TiWCo₅CuAl₄ in Pmmm / optPBE-vdW / net moment: 0.13 μB per atom
L10 NiFe in P4/mmm, +6.75% shear strain between [001] and [110] / r2SCAN+SOC / net moment: 1.73 μB per atom [experiment: unstrained Fe0.5Ni0.5 (alloy, Fm-3m): saturation moment per atom 1.56 μB (single crystal, 300 K, disordered, volume magnetization)]